Calculated properties

r2SCAN on HSE06 geometries run on m-zirconia, Ti–La complex (Ti_Zr–La_Zr), charge 0, spin 1/2, about C1 symmetry, nucleus: O with 1 O at 2.16 Å and 3 Zr at 2.16 to 2.20 Å, with the most spin (remark: a lower, rearranged state exists; in a test radical the isotropic part was over 25% off the all-electron value) finished: isotropic part of the ¹⁷O hyperfine tensor = -94.9 MHz, anisotropic ¹⁷O hyperfine coupling constant b (A∥ = a + 2b) = -94.6 MHz
DFT-r2SCAN run on indium gallium oxide (amorphous, 1 In per 1 Ga), O atom (bonded to 1 In and 2 Ga; 2.64 Å from the defect) at interstitial H (charge -1; as H on metal; nearest metals Ga at 1.8 Å, In at 1.9 Å, In at 3.0 Å, In at 3.6 Å and In at 3.7 Å) (remark: such values missed their lab check; a learned potential made the glass; usually not the lowest form at this charge; includes a lasting rearrangement of the glass) finished: ¹⁷O quadrupolar coupling constant C_Q = 5.23 MHz, asymmetry ηQ of the quadrupole coupling tensor = 0.29
r2SCAN on HSE06 geometries run on HZO in Pc, Y at the Zr position (Y_Zr), polar orthorhombic phase, Hf and Zr in alternate (001) planes, charge +1, spin 1, about C1 symmetry, nucleus: Zr with 7 O at 2.08 to 2.19 Å, 2.13 Å from the atom with the most spin (remark: a lower, rearranged state exists; the isotropic part lacks core polarization; in a test radical the isotropic part was over 25% off the all-electron value) finished: ⁹¹Zr anisotropic hyperfine coupling constant b (A∥ = a + 2b) = -0.34 MHz
r2SCAN with half a core hole run on amorphous In-Ga-Zn oxide (In:Ga:Zn = 1:2:1), O atom (neighbours Ga at 1.85 Å (which has 5 O), Zn at 1.94 Å (4 O), In at 2.27 Å (5 O)), defect-free, quenched sample 6, 1 eV broadening, energy scale calibrated to ZnO's measured peak (remark: such values missed their lab check; a learned potential made the glass) finished: onset energy of the oxygen K-edge NEXAFS spectrum at the 0.25 Mb level = 531.63 eV, centroid energy of the O K-edge absorption spectrum between 528 and 548 eV = 538.41 eV, position of the only O K-edge absorption peak = 537.3 eV
RPBE on rescaled r2SCAN geometries run on iridium in Fm3̄m, interstitial-interstitial H–N complex, 108-site cell, pair separation 2.08 Å, 2 common host neighbours, H with 4 and N with 4 Ir neighbours (remark: not checked against measurements) finished: binding energy of the complex (positive if association is favoured) = -0.283 eV
RPBE + transition-state theory with a kT/h prefactor run on near-interface V_O, SiO₂ on the polar faces of GaN, 3.0 Å into the amorphous SiO2 from interface 1, the Ga face, (0001), of GaN against SiO2, total charge 0, reaction: among the atoms of Si-Si + HF, a step that breaks Ga-F, Si-Si and O-H and forms Ga-H, Si-F and Si-F (remark: one path at one site in one model; a more direct path may be much lower; more than one step, with one saddle converged; not checked against measurements) finished: common logarithm of the forward rate coefficient in s⁻¹, with zero-point correction, at 125 °C = -1.1, common logarithm of the forward rate coefficient in s⁻¹, with zero-point correction, at 400 °C = 4.9, log10(k_rev/s⁻¹) with zero-point energy correction at 125 °C = -14.6, log10(k_rev/s⁻¹) with zero-point energy correction at 400 °C = -3.1
rev-vdW-DF2 run on reaction Al(CH3)* → Al* + CH3* on Al/Cu-terminated θ-CuAl2(101) (remark: this method missed its lab check) finished: forward barrier Ea,fwd, referenced to the adsorbed reactant = 0.76 eV
r2SCAN+rVV10 run on otherwise clean Si(001)-2×1, reaction I* + H* → HI(g) (recombinative desorption) at facing atoms of two dimer rows (Si-I and Ge-H), 2.36 nm² cell (remark: not checked against measurements; a state with two lone dangling bonds may have a lower, spin-polarized form) finished: reaction energy including product desorption = 2.40 eV
r2SCAN+rVV10 run on a single H adatom on monolayer WS2 finished: dTS(ad–S), shortest, lowest-barrier hop = 1.83 angstrom, vertical distance above the clean surface's outermost atom at the saddle of the minimum-barrier hop = 0.98 angstrom, Bader charge in the transition state (TS) of the easiest hop = 0.05 e, size of the adatom's Hirshfeld spin moment at the activated state of the easiest hop = 0.26 μ_B
PBEsol + non-self-consistent spin-orbit coupling on rescaled r2SCAN geometries run on Al₃Ru₂ in I4/mmm, freestanding 0.44 nm (110) film, 2 atomic layers thick, [11̄1̄] transport direction, T = 300 K (remark: not checked against measurements; functionals differ widely on its moments) finished: ballistic conductance per unit width at E − EF = -0.2 eV = 4.50 G₀/nm, ballistic conductance per unit width at E − EF = -0.1 eV = 3.83 G₀/nm, ballistic conductance per unit width at E − EF = +0.1 eV = 2.86 G₀/nm, ballistic conductance per unit width at E − EF = +0.2 eV = 3.30 G₀/nm
binary-encounter-Bethe (BEB) theory on G0W0 levels//ωB97X-D3(BJ) run on gaseous CuCl(py), name: chloro(pyridine)copper (remark: not checked against measurements) finished: σ_ion (total, electron impact, 70 eV) = 19.2 Å², σ_ion (total, electron impact, 100 eV) = 19.4 Å², σ_ion (total, electron impact, 200 eV) = 16.5 Å², σ_ion (total, electron impact, 500 eV) = 10.5 Å², σ_ion (total, electron impact, 1000 eV) = 6.61 Å²
ωB97M-V/SMD//B3LYP-D4 with no outer waters run on the aqueous equilibrium [Hf(OH)6]²⁻ + C2H4O3 ⇌ [Hf(C2H2O3)(OH)4]²⁻ + 2 H2O, ligand, in any protonation state: glycolate (remark: not checked against measurements, and ωB97M-V/SMD's mean absolute error on binding constants is 9.3 log units) finished: log_10 K (25 °C) = 14.4, standard Gibbs free energy of reaction at 25 °C = -82.1 kJ/mol